We ran DFT (r2SCAN) on AuCoS2 [P63/mmc] and found that its average volume per atom is 16.8 Å³ per atom.

We ran r2SCAN+SOC on the (001) surface of SrPd4Si2 [P42/mnm] (3.8 Å film) (remark: doubtful) and found that its density of states within about 0.2 eV of the Fermi energy is 0.648 states/eV per atom.